Computed values

crystal & space group & case & functional & remark & result \\
\hline
[Bi(C$_6$H$_5$O$_2$)(H$_2$O)$_6$]2+ cation in aqueous media & - & distorted pentagonal bipyramidal, singlet, ligand bound by 1 phenolic O, protonated at phenolic O; ligand, in any protonation state: catecholate & B3LYP-D4/C-PCM with no outer waters & - & O–H bond length for the most positively charged H 0.972 angstrom; ZPE 642.6 kJ mol⁻¹; coordination number of Bi 7 \\
first transition state in the aqueous cleavage of the B-O bond of B(OH)2-OPO(OH)2 (a cluster model of borophosphosilicate glass) by H3PO4 & - & 3 further explicit waters, etchant at 1 mol/L, associative path; at this point: B-O forms and 2 H transfers & ωB97M-V/SMD//B3LYP-D4 & - & B-O WBO (bond to leaving group) 0.84; net atomic charge of the boron centre from intrinsic atomic orbitals 0.92 e; IAO charge q(O) of the leaving atom -0.83 e; Wiberg bond index (WBI) for the incipient B–O bond 0.30 \\
near-interfacial V_Si center in an Al$_2$O$_3$-on-Si(001) stack & - & 8.6 Å deep on the Si side of interface 1, upper Si(001)/Al$_2$O$_3$, 4-fold Si-bonded site, Fermi level at the valence-band maximum of Si, relative to Si & hybrid DFT (HSE06) & one site in one model; not checked against measurements & defect formation energy E$_f$ for q = -2 5.78 eV \\
gaseous CrCpF & - & name: (cyclopentadienyl)fluorochromium & ωB97X-D3(BJ) & - & zero-point energy 2.328 eV \\
a-InGaZnO (In:Ga:Zn = 1:4:1) & - & H on metal at an O vacancy holding one H (charge +1) & DFT (r2SCAN) & such values missed their lab check, which had only other elements; a learned potential made the glass; some sites include a lasting rearrangement of the glass & absolute ²H quadrupole coupling constant C_Q, averaged over 24 sites 0.073 MHz; magnitude of the ²H NQCC C_Q, lowest of 24 sites 0.038 MHz; ²H nuclear quadrupole coupling constant C_Q (absolute value, maximum over 24 sites) 0.110 MHz; 1σ width of the distribution of ²H quadrupolar coupling (C_Q) magnitudes over 24 sites 0.014 MHz; mean absolute value of C_Q(H-2) over the 6 sites bonded to 1 Ga 0.073 MHz; mean absolute value of C_Q(H-2) over the 10 sites bonded to 2 Ga 0.076 MHz \\
V_O + F near the interface of m-HfO$_2$(001) on amorphous SiO$_2$ & - & in the amorphous SiO$_2$, 2.0 Å away from interface 1 & hybrid DFT (HSE06) & one site in one model; the passivant doesn't stay bonded at the defect; this method missed its lab check & one third of the trace of the 29Si hyperfine tensor A, atom with the most spin, charge state 0 -1378.1 MHz \\
diffusion of the interstitial F along the (112)[1-10] symmetric tilt grain boundary in C11b MoSi2 & - & - & RPBE & not checked against measurements; some host atoms leave their sites in the lowest form; not relaxed in its magnetic state & migration energy barrier in the [11$\bar{1}$] direction 1.44 eV; lowest-direction migration energy relative to bulk 1.15 eV; migration barrier in the easiest direction minus the bulk's, plus the segregation energy -1.86 eV \\
breaking of the Si–N bond by an aqueous H$_2$F$_3$⁻ ion in a Si(OSiH$_3$)(NH$_2$)$_2$-NHSiH$_3$ cluster representing silicon oxynitride & - & 3 additional explicit water molecules, 1 M etchant, associative mechanism & PBE0-D3(BJ)/SMD//B3LYP-D4 & this method missed its lab check & ΔG(separated reactants → reactant complex) at 25 °C 10.5 kJ mol⁻¹; Gibbs free energy of the first transition state (Si-F bond formation) relative to the separated reactants at 25 °C 31.3 kJ mol⁻¹; free energy of intermediate 1 (adduct) at 25 °C with respect to the separated reactants -29.7 kJ mol⁻¹; ΔG‡(TS2, H transfer) measured from the separated reactants at 25 °C -20.9 kJ mol⁻¹; free energy of intermediate 2 (an adduct) with respect to the isolated reactants at 25 °C -42.4 kJ mol⁻¹; Gibbs free energy of TS3 (Si-F bond formation) relative to the separated reactants at 25 °C 1.0 kJ mol⁻¹ \\
gaseous Ru(acac)(cod) & - & name: (acetylacetonato)(1,5-cyclooctadiene)ruthenium & G0W0@ωB97X-D3(BJ)//ωB97X-D3(BJ) & not checked against measurements & binding energy of the occupied level numbered 25 from the HOMO, degenerate sets counted once 14.2 eV; binding energy of the occupied level numbered 26 from the HOMO, degenerate sets counted once 14.6 eV; binding energy of the occupied level numbered 27 from the HOMO, degenerate sets counted once 15.0 eV; binding energy of the occupied level numbered 28 from the HOMO, degenerate sets counted once 15.3 eV; binding energy of the occupied level numbered 29 from the HOMO, degenerate sets counted once 15.9 eV; binding energy of the occupied level numbered 30 from the HOMO, degenerate sets counted once 16.3 eV \\
amorphous InGaO_x (In/Ga = 3/1) & - & In atom (bonded to 6 O at 2.15 to 2.64 Å), pristine, quenched model 5 & HSE06 on r2SCAN geometries & such values missed their lab check, which had only other elements; a learned potential made the glass & ¹¹⁵In quadrupole coupling C_Q (eQV_zz/h) 266 MHz \\
perovskite CaTiO3 with 2 Gd for Ca and 1 Ca vacancy in 8 formula units & - & lowest arrangement found, stress-free, space group Pm, pseudocubic axes a ≤ b ≤ c & PBEsol on r2SCAN+rVV10 geometries & not checked against measurements & a-axis Born effective charge averaged over the Gd atoms 3.71 e; bb component of the Born effective charge tensor averaged over Gd sites 3.76 e; site-averaged BEC of Gd along c 4.08 e; a-axis Born effective charge averaged over the Ca atoms 2.44 e; bb component of the Born effective charge tensor averaged over Ca sites 2.47 e; site-averaged BEC of Ca along c 2.50 e \\
SiO2 & - & recoiling Si atom, α-quartz structure, bonded to 4 O, 180-atom cell at 0 K, kicked about 3° off [10-10], 50° from pointing at a bonded neighbour, on a line that passes 1.0 Å from the O atom 4.0 Å ahead, one trajectory after a recoil of 35.7 eV & DFT (r2SCAN) & not checked against measurements & stored energy of the relaxed damage 6.28 eV \\
VN & P-6m2 & Pd migration by the vacancy mechanism, on V's site, paired with a vacancy of V, rich limits set by the pure elements or spontaneous vacancies, ignoring other compounds & RPBE on r2SCAN geometries & the same calculation in r2SCAN missed its lab check; a structure wasn't relaxed in its final electronic state; diffusion in real samples may be far faster & Q with thermal equilibrium vacancies (V-rich limit) 6.17 eV; Q with thermal equilibrium vacancies (N-rich limit) 4.23 eV \\
Ni$_3$Si & Pm$\bar{3}$m, No. 221 & bound Br–vacancy pair, with the vacancy on the Ni site,, Br coordinated by 11 Ni and 1 Si, one Si displaced from its lattice site onto the Ni sublattice & PBEsol on rescaled r2SCAN geometries & not checked against measurements; the small cell strains the interstitial, raising its energy & ZPE-uncorrected E$_{bind}$(Br_i–vacancy) with attraction taken as positive 4.68 eV; Br–vacancy binding energy (relative to interstitial Br, positive for attraction, with r2SCAN ZPE correction) 4.69 eV \\
amorphous In-Ga oxide (In:Ga = 2:1) & - & In atom (bonded to 5 O at 2.08 to 2.38 Å), defect-free, quenched sample 5 & HSE06 on r2SCAN geometries & such values missed their lab check, which had only other elements; a learned potential made the glass & ¹¹⁵In quadrupole coupling C_Q (eQV_zz/h) 249 MHz \\
Hf diffusion along the Σ3 (111)[1-10] symmetric tilt grain boundary in fcc Cu & - & - & DFT (PBEsol) & the same calculation in r2SCAN missed its lab check & energy of substitutional Hf relative to the lowest-energy Hf configuration there 0.00 eV; energy of substitutional Hf paired with an Cu-site vacancy, relative to the lowest-energy Hf state there 1.01 eV \\
ferroelectric Pca2_1 ZrO$_2$(001) film sandwiched between W(110) electrodes under short-circuit conditions & - & 8 cation planes thick, bcc W strained to fit the film, abrupt single-domain model, polarization counted from cubic fluorite, with 1 O added for each outermost cation at its top interface, polarized away from the top interface & TASK on r2SCAN+rVV10 geometries & not checked against measurements & change in electron barrier height at the top interface relative to the stoichiometric interface 0.44 eV \\
GaAs & - & pair made of a Ga vacancy and a Si substitutional on As, total magnetic moment 0 μB for q = -2 and 1 μB for q = -3 & HISS & the pair isn't bound at some charges & mass-weighted atomic displacement between the relaxed -2 and -3 charge states 2.31 amu^½ Å; maximum atomic displacement between charge states -2 and -3 0.25 angstrom \\
hydrogen-passivated Si(100)-2×1 surface with one hydrogen atom on each dimer atom & - & etch step (*Si)2(*SiH)SiH + F2(g) → (*Si)2SiHF + *SiHF (F2 breaking the Si-Si dimer bond; doped with As; As in place of a subsurface Si, two bonds from the site), simulation box with 1.18 nm² in-plane area & r2SCAN+rVV10 & not checked against measurements; a state is metallic, and so sensitive to the k-mesh; for very heavy doping, and the dopant's effect is uncertain by about 0.1 eV & energy change on forming the product from the separated reactants -7.76 eV \\
decomposition of CO* into C* and O* over Mo(321) with a pre-existing adlayer of 9.0 CO/nm² & - & slab area 1.11 × 10⁻¹⁴ cm² per cell & optB88-vdW//rev-vdW-DF2 & the same calculation in rev-vdW-DF2 missed its lab check on clean surfaces' barriers; the layer has a lower arrangement that the search missed; the surface itself rearranges; counts from the reactant's rearranged layer; the search may have missed a lower arrangement of the layer; any barrier to entering the layer is left out; no saddle was found on the path & apparent activation energy along the proposed path, relative to the reactant in the gas phase -1.26 eV \\
P_Si + H near the HfO$_2$/SiO$_2$/Si$_{0.75}$Ge$_{0.25}$(001) interface, Si$_{0.75}$Ge$_{0.25}$ pseudomorphically strained to Si & - & 2.1 Å beneath interface 1 in Si$_{0.75}$Ge$_{0.25}$, upper (001) Si$_{0.75}$Ge$_{0.25}$–SiO$_2$ interface & HISS & one site in one model; includes a wider rearrangement of the stack; not checked against measurements & energy released on binding a free H atom, with the defect in charge state 0 both before and after 3.13 eV; H binding energy E$_b$ (free-atom reference, E$_F$ at the Si$_{0.75}$Ge$_{0.25}$ VBM, positive = bound) 2.47 eV; E$_b$ vs. free H atom (E$_F$ = E$_v$ + E$_g$/2 in Si$_{0.75}$Ge$_{0.25}$, > 0 if bound) 3.05 eV; BE w.r.t. free H atom (positive = bound, E$_F$ at Si$_{0.75}$Ge$_{0.25}$ CB edge) 3.13 eV \\
Ru(0001) fully covered with fcc-site H & - & I atom (in a molecule with no bond to the surface; bonded to Hf; one of 4 alike) of intact adsorbed HfI4, adsorbate coverage of 0.99 per nm² & PBEsol ΔSCF on r2SCAN+rVV10 geometries & not checked against measurements; a charge-transfer final state, so the main line may lie higher & I 3d5/2 BE shift (after adding the work function of the surface without adsorbates, reference: I attached to Hf in HfI$_4$ vapor) -1.21 eV \\
TaSi$_2$ & P6$_2$22, No. 180 & freestanding 1.2-nm-thick (10$\bar{1}$0)-oriented thin film, 17-layer slab, Si-terminated on both sides, outermost Si–Si interlayer spacing 0.66 Å before relaxation & DFT (r2SCAN) & not checked against measurements & energy per atom relative to the bulk crystal at 0 K (excess atoms referenced to diamond-structure Si) 0.313 eV/atom; excess energy normalized by nominal surface area (T = 0 K, extra atoms referred to diamond-phase Si) 2.08 J/m² \\
monoclinic HfO2 & P21/c & Lu on Hf's site next to W on Hf's site, charge 0, spin 1/2, about C1 symmetry, nucleus: Hf with 7 O at 2.04 to 2.32 Å, 3.41 Å from the atom with the most spin & hybrid DFT (HSE06) & - & net unpaired spin inside the atomic Voronoi polyhedron 0.007 electrons; N$_d$↑ − N$_d$↓ in the atom's PAW sphere 0.007 electrons \\